First-principles data

Compound & Case & Method & Remark & Result \\
\hline
an isolated pair of neutral Sb atoms & lowest electronic state found & scalar-relativistic r2SCAN & - & highest occupied orbital energy (2.4 Å apart) -6.18 eV \\
α-cristobalite SiO2(101) with 4.9 single silanols per nm² & etch step (*O)3Si(OCH3) + HF(g) → (*O)3SiF + CH3OH(g) (HF replacing OCH3), 1.63 nm² cell & transition-state theory on rev-vdW-DF2//r2SCAN+rVV10 & r2SCAN+rVV10 missed its lab check on barriers & log10 of the rate of crossing the barrier in s⁻¹ (from the gas at 1 Torr, per free site, 250 °C) -3.0; log10 of the rate of crossing the barrier in s⁻¹ (from the gas at 1 Torr, per free site, 600 °C) -1.0; log10 of the rate constant of crossing the barrier in s⁻¹ (from the adsorbed state, 25 °C) -7.2; log10 of the rate constant of crossing the barrier in s⁻¹ (from the adsorbed state, 250 °C) 1.2; log10 of the rate constant of crossing the barrier in s⁻¹ (from the adsorbed state, 600 °C) 5.6 \\
the aqueous cleavage of the Si-Si bond of SiH2-SiH2 in the ring SiH2(SiH2)3 (a cluster model of amorphous silicon) by F⁻ & 3 further explicit waters, etchant at 1 mol/L, associative path & B3LYP-D4/C-PCM & this method missed its lab check & Gibbs energy rise at 25 °C (between the two points that set ωB97M-V's barrier) 61.9 kJ/mol \\
a free-standing (11-20) film of 10 cation layers cut from wurtzite (P63mc) GaN & bare & r2SCAN+rVV10 & not checked against measurements & spacing between cation layers 1 and 2 (counted from the surface, mean of both faces) 1.338 Å; spacing between cation layers 2 and 3 (counted from the surface, mean of both faces) 1.657 Å; spacing between cation layers 3 and 4 (counted from the surface, mean of both faces) 1.572 Å; spacing between cation layers 4 and 5 (counted from the surface, mean of both faces) 1.598 Å; spacing between cation layers 5 and 6 (counted from the surface, mean of both faces) 1.587 Å \\
2-atom antimony nucleus on the clean AlN(10-10) surface & minimum-energy surface-parallel geometry & r2SCAN+rVV10 & - & shortest Sb-Sb distance within the cluster 2.93 Å; shortest distance to a surface N atom 2.20 Å; net Bader charge on the cluster -0.25 e; net Hirshfeld spin moment on the cluster 0.0 μB; adhesion energy against the free cluster frozen in this shape (positive if bound) 3.97 eV \\
second intermediate in the aqueous cleavage of the Si-Si bond of Si(SiH3)2(OH)-SiH3 (a cluster model of silicon) by OH⁻ with N(CH3)4⁺ & 3 further explicit waters, etchant at 1 mol/L, its parts already together, associative path; at this point: with the bond broken and a new group on the center & ωB97M-V/SMD//B3LYP-D4 & - & intrinsic atomic orbital charge on the central Si 1.05 e; intrinsic atomic orbital charge on the leaving Si -0.26 e \\
EtCp* + O* → cyclo[C(CHCH$_{3}$)CHCHCHCH]* + OH* on Rh(211) & - & optB88-vdW//rev-vdW-DF2 & the same calculation in rev-vdW-DF2 missed its lab check & activation barrier from the separately adsorbed reactants 1.12 eV \\
the aqueous cleavage of the Ge-S bond of Ge(OH)3-SGeH3 (a cluster model of sulfur-passivated germanium) by HF with H3O⁺ & 3 further explicit waters, etchant at 1 mol/L, its parts already together, associative path & ωB97M-V/SMD//B3LYP-D4 & this method missed its lab check & electronic energy of the product complex relative to the separated reactants -27.9 kJ/mol \\